Crystal, Symmetry, Theory, R(450 nm) [%], R(550 nm) [%], R(633 nm) [%], R(650 nm) [%]
orthorhombic Al₆Rh₅, Immm, r2SCAN meta-GGA, 43, 57, 59, 59
ZnGa14Sn, P4/mmm, r2SCAN meta-GGA, 93, 93, 93, 92
tetragonal Co₂TiMg, P4/mmm, r2SCAN meta-GGA, 51, 56, 57, 58
tetragonal RuMgP, P4/nmm, r2SCAN meta-GGA, 39, 42, 44, 44
rhombohedral Ga₄RuNi₂Y, R3̄m, r2SCAN meta-GGA, 46, 48, 53, 54
tetragonal Sn₂Pt₇YGe₂, I4/mmm, r2SCAN meta-GGA, 58, 54, 54, 54
ZrSn2, Fddd, r2SCAN meta-GGA, 55, 53, 53, 53
tetragonal GaZrHf₂, P4/mmm, r2SCAN meta-GGA, 53, 59, 62, 61
cubic CrAl₂S₄, Fd3̄m, r2SCAN meta-GGA, 20, 19, 15, 14
hexagonal In₉Co₂Ba, P6/mmm, r2SCAN meta-GGA, 63, 59, 61, 62
tetragonal ordered Zr₀.₂Ti₀.₈Rh, P4/mmm, r2SCAN meta-GGA, 47, 43, 49, 51
FeZn3, Pm-3m, r2SCAN meta-GGA, 48, 49, 48, 47